Calculations on Na2TlCu2Cl6 [P-1] with DFT-HSE06 yield a largest sphere-integrated Cu moment magnitude of 0.36 Bohr magnetons. Calculations on Sc6Pd5Bi [Immm] with DFT-r2SCAN yield a worst-axis ρ0λ of 19.7 ×10⁻¹⁶ Ω m². Calculations on beta-beryllium monoxide with DFT-HSE06 yield a calculated min. direct gap of 9.18 eV and a calculated band gap in the presence of spin-orbit coupling of 9.13 eV. When BeO (P63mc) is measured, the band gap is 10.6 eV. When BeO (wurtzite, P63mc) is measured, the band gap is 10.63 eV (77 K, direct). Calculations on Na₂O₆OsPb [#12] with DFT-r2SCAN yield an E_above_hull of 71 meV per atom, a cohesive energy of 4.33 eV atom⁻¹, a ρ_calc of 6.58 g/cm^3 and a formation energy per atom including spin-orbit coupling of -1.288 eV atom⁻¹. With DFT-r2SCAN, we obtain for L21 AlNi₂V a volume per atom of 12 Å³/atom. With r2SCAN+rVV10, we obtain for ScSe₃Y [#5] a C44 of 34.0 GPa, a C55 of 36.5 GPa, a C66 of 32.9 GPa, a C15 of -5.4 GPa, a C25 of 4.4 GPa and a C35 of -0.2 GPa. Calculations on Al₆NbTi₅ [#71] with r2SCAN + spin-orbit coupling yield an orbital moment of Nb for a-axis magnetisation of -0.006 Bohr magnetons and an orbital magnetic moment of niobium with spins along the b axis of -0.006 Bohr magnetons. With DFT-r2SCAN, we obtain for Cu₂RhSc₃ [#164] (remark: metallic, and in good metals electrons carry most of the heat) a B/G ratio of 2.63, a speed of longitudinal sound waves of 5.29 km s⁻¹, a shear wave velocity of 2.66 km s⁻¹, an average speed of sound of 2.98 km s⁻¹, a Debye temperature θD of 346 K and a minimum lattice thermal conductivity κ_min of 0.90 W/m-K.